First-principles data

[GGA-PBE] niobium phosphide (P63/mmc, hexagonal), starting model isostructural with NiAs (remark: doubtful: it includes the strain energy of another functional's geometry): energy difference ΔE with respect to the Pnma phase = -84.41 meV per atom
[GGA-PBE] SrRuO3 (I4/mcm) (remark: doubtful: it includes the strain energy of another functional's geometry): energy difference ΔE with respect to the Pnma phase = -11.40 meV per atom